| Formula | System | Theory | Remark | Activation energy of the vacancy hop relative to W's own (barrier difference less binding) [eV] |
|---|---|---|---|---|
| B atom occupying an W site in amorphous WN | mean over sites | RPBE on r2SCAN geometries | not checked against measurements; a learned potential made the glass; some hops differ from the host atom's; only 2 sites gave a value; sites were chosen for an easy hop of the host's atom | -0.19 |